Calculated properties

orthorhombic RbIn2FeF10 (rubidium indium iron fluoride) (space group Pmma, orthorhombic); PBE+U; lattice constant a: 8.060 Å; lattice constant b: 7.769 Å; lattice constant c: 6.766 Å
trigonal TiSi3O8 (space group P3m1, trigonal), P3m1 order with 50% unlike pairs; DFT-PBEsol; lattice constant a: 5.377 Å; lattice constant c: 8.968 Å; density: 1.924 g/cm³; mean distance to the nearest neighbour: 1.628 Å
normal spinel manganese gallium oxide; DFT-PBEsol; lattice constant a: 8.434 Å; density: 5.721 g/cm³; mean distance to the nearest neighbour: 2.007 Å; vs lab value: a = 8.435 Å (spinel, partly inverse, Mn0.80Ga0.20 on tetrahedral sites)
TaNb4N5 (space group R-3m), at 12 GPa; DFT-PBEsol; lattice constant a: 3.064 Å; lattice constant c: 37.47 Å; density: 10.18 g/cm³; mean distance to the nearest neighbour: 2.159 Å; shortest distance from Ta to its first shell of neighbours: 2.149 Å; longest distance from Ta to its first shell of neighbours: 2.149 Å